DFT results

Within rev-vdW-DF2, the band of the Si-O stretch of O bonded to three La and Si (mixed with the symmetric La-O stretch of O bonded to three La and Si; one mode per cell) at the reacting site after the step O-H* + SiMe3(NMe2) → O-SiMe3* + HNMe2 on hydroxylated (0001) surface of hexagonal La₂O₃ with 10.0 OH groups per square nanometer (1.2 nm² surface cell) (remark: one of several forms of this termination; the product may have lower forms) is found to have a ⟨d⟩ of the stretching bonds of 1.640 Å.

A Zn atom (bonded to 4 O; 3.50 Å from the defect) at interstitial H (charge +1; as a hydroxyl; nearest metals Zn at 2.4 Å, Zn at 2.4 Å, Zn at 2.4 Å, Zn at 2.7 Å and Ga at 2.7 Å) in amorphous gallium zinc oxide with an atomic Ga:Zn ratio of 1:1 was studied in LAK on r2SCAN geometries (remark: such values missed their lab check; a learned potential made the glass; the sign means little, as η is near 1), where its electric quadrupole interaction constant C_Q(⁶⁷Zn) equals -15.0 MHz.

Within DD-r2SCAN, Mg replacing Hf complexed with H in an interstitial position in monoclinic HfO₂ (net magnetization 1 μB (q = -2), 0 μB (q = -3), metastable geometry for q = -2) (remark: one charge is never the lowest (negative U); the pair isn't bound at some charges; one vibration describes it poorly; the carrier changes its orbital on the way; the host also self-traps holes; such barriers missed their lab check, and real ones can be far lower) is found to have a classical hole capture barrier at charge -3 from the configuration coordinate diagram of 1.71 eV and a Marcus-theory energy barrier to hole capture, initial charge -3 of 0.12 eV.

An In atom (bonded to 6 O; 2.73 Å from the defect) at interstitial H (charge +1; as a hydroxyl; nearest metals In at 2.5 Å, Ga at 2.5 Å, In at 2.6 Å, In at 2.7 Å and Zn at 2.8 Å) in a-InGaZnO (In:Ga:Zn = 3:1:2) was studied in HSE06 on r2SCAN geometries (remark: such values missed their lab check, which had only other elements; a learned potential made the glass), where its ¹¹⁵In quadrupole coupling C_Q (eQV_zz/h) equals 182 MHz.

Within rev-vdW-DF2, an adlayer of MeCp on Al-terminated D023-ZrAl3(110) (1.47 nm² cell) is found to have a Φ at 2.7 adsorbates per nm² of 3.78 eV, an average QTAIM (Bader) charge per adsorbate at 2.7 nm⁻² of -0.79 e, a Φ at 4.1 adsorbates per nm² of 3.99 eV, an average QTAIM (Bader) charge per adsorbate at 4.1 nm⁻² of -0.72 e, a Φ at 4.8 adsorbates per nm² of 3.95 eV and an average QTAIM (Bader) charge per adsorbate at 4.8 nm⁻² of -0.81 e.

Within HSE06 on r2SCAN geometries, an In atom (bonded to 6 O; 2.38 Å from the defect) at interstitial H (charge -1; as a hydroxyl; nearest metals In at 2.1 Å, In at 2.4 Å, In at 2.4 Å, In at 2.7 Å and In at 2.8 Å) in amorphous In-Ga oxide (In:Ga = 2:1) (remark: such values missed their lab check, which had only other elements; a learned potential made the glass; the structure isn't a minimum in HSE06; it may ionize in a larger cell; metals trap two of the electrons, and in HSE06 such forms are almost never as stable as charge +1; the sign means little, as η is near 1) is found to have a ¹¹⁵In quadrupole coupling C_Q (eQV_zz/h) of 160 MHz.

Within LAK on r2SCAN geometries, an In atom (neighbours O at 2.07, 2.08, 2.35 and 2.41 Å; H at 1.81 Å; nearest metal In at 3.22 Å; 1.81 Å from the defect) at an O vacancy with one H 2.8 Å away (charge -1; as H on metal; the missing O was bonded to 2 In and 1 Zn; the metals nearest to the vacant site are In at 1.8 Å, Zn at 1.9 Å, In at 2.5 Å, Zn at 2.7 Å and In at 3.6 Å) in amorphous indium zinc oxide with an atomic In:Zn ratio of 5:1 (remark: such values missed their lab check, which had only other elements; a learned potential made the glass; it may ionize in a larger cell; metals trap two of the electrons, and in HSE06 such forms are almost never as stable as charge +1) is found to have a ¹¹⁵In quadrupole coupling C_Q (eQV_zz/h) of 339 MHz and an asymmetry parameter of the nuclear quadrupole interaction of 0.37.

Within r2SCAN+rVV10, an O dangling bond on an O with a single Al neighbor near the interface of amorphous Al₂O₃ on single-layer MoS₂ (0.9 Å into the amorphous Al2O3 from interface 2, total charge 0, reaction: O-H → bare O + H on a nearby anion) (remark: one path at one site in one model; not checked against measurements) is found to have an energy change of the reaction (products minus reactants) of 3.31 eV.

Within PBEsol, a kink in the [11̄1]-oriented step on the (110) surface of W (space group Im3̄m) (calculated on vicinal (17 14 5̄) with 9.2 Å wide terraces and a kink–kink distance of 11.8 Å, no reconstruction) (remark: not checked against measurements; depends on the convention for the step's length, here its perpendicular projection) is found to have an energy to form one of the step's two kinds of kink of 313 meV.

A Cl atom (in Cl3Si; bonded to Si; one of 3 alike) of reacted Si2Cl6 (split into Cl3Si (on Pt), Cl2Si (on Pt) and Cl (on Pt)) on bare Pt(111) (coverage 0.94 per nm²) was studied in r2SCAN on r2SCAN+rVV10 geometries (remark: other products may be lower), where its atoms-in-molecules (AIM) charge on Cl in the ground state equals -0.72 e, its atoms-in-molecules (AIM) charge on Cl with the core vacancy present and its charge counted equals -0.03 e, its increase in the adsorbate's Bader electron population with the core hole (an overestimate of the charge transfer) equals 0.68 and its spread of initial-state Cl 2p3/2 binding-energy shifts over like sites (maximum minus minimum) equals 0.27 eV.

an isolated Mo adatom at the B-type step (triangular microfacet) on Ir(111) was studied in transition-state theory on RPBE with r2SCAN+rVV10's prefactor (remark: the same calculation in r2SCAN+rVV10 missed its lab check on barriers; the adatom is metastable, as it's lower once it enters or rearranges the surface), where its Γ_hop per path for step descent at 25 °C equals 3800 s⁻¹, its Γ_hop per path for step descent at 100 °C equals 240000 s⁻¹, its Γ_hop per path for step descent at 250 °C equals 2.8e+07 s⁻¹ and its Γ_hop per path for step descent at 400 °C equals 3.9e+08 s⁻¹.

Within r2SCAN+rVV10, initially clean Rh(111) after adsorption of 4.0 I atoms per nm² (0.75 nm² supercell) (remark: r2SCAN+rVV10's magnetism here may be an artefact) is found to have a ⟨Q_Bader⟩ for added I bound to 3 Rh at an fcc site of -0.11 e and an average d(I–Rh) (added I at fcc site, bound to 3 Rh) of 2.676 Å.